Computed values

formula, symmetry, case, functional, remark, result
C1 Ga2 Mo2, P6_3/mmc, dilute oxygen substituting for carbon (O_C), r2SCAN meta-GGA, -, heat of solution at saturation 3.18 eV; change of volume -2.7 Å³ per solute atom
monoclinic Nb6C5, -, isolated Cu solute atom, r2SCAN meta-GGA, it replaces C, heat of solution at saturation 2.05 eV; change of volume 7.5 Å³ per solute atom
Fe2P-type palladium silicide, -, isolated P solute atom, r2SCAN meta-GGA, it replaces Si, heat of solution at saturation -0.02 eV; change of volume 0.6 Å³ per solute atom
δ-AuSn, -, isolated Zn solute atom, r2SCAN meta-GGA, it replaces Sn, heat of solution at saturation 0.21 eV; change of volume -10.4 Å³ per solute atom
In2 Pd1 Yb1, Cmcm, isolated Mn solute atom, r2SCAN meta-GGA, it replaces In, heat of solution at saturation 0.28 eV; change of volume -4.7 Å³ per solute atom; solute moment 4.2 μB
ThCr2Si2-type SrCo2Si2, -, isolated Mn solute atom, r2SCAN meta-GGA, it replaces Co, heat of solution at saturation 1.09 eV; change of volume 4.4 Å³ per solute atom; solute moment 2.9 μB
NiAs-type scandium monotelluride, P6_3/mmc, isolated Cr solute atom, r²SCAN+rVV10, it replaces Sc, heat of solution at saturation 1.36 eV; change of volume -1.2 Å³ per solute atom; solute moment 4.0 μB
SrAl4, I4/mmm, dilute Mn solute, r2SCAN meta-GGA, it replaces Al, heat of solution at saturation 0.38 eV; change of volume -2.5 Å³ per solute atom; solute moment 3.8 μB
zirconium digermanide, Cmcm, isolated Ga solute atom, r2SCAN meta-GGA, it replaces Ge, heat of solution at saturation -0.13 eV; change of volume -1.6 Å³ per solute atom
BaNb7O9, P4/mmm, dilute Co solute, r2SCAN meta-GGA, it replaces Nb, heat of solution at saturation 1.87 eV; change of volume -4.1 Å³ per solute atom; solute moment 1.9 μB
CrB-type YGe, -, dilute boron substituting for germanium (B_Ge), r2SCAN meta-GGA, -, heat of solution at saturation 1.55 eV; change of volume -11.1 Å³ per solute atom
Nb1 Pd2, Immm, isolated Al solute atom, r2SCAN meta-GGA, it replaces Pd, heat of solution at saturation 0.30 eV; change of volume 0.8 Å³ per solute atom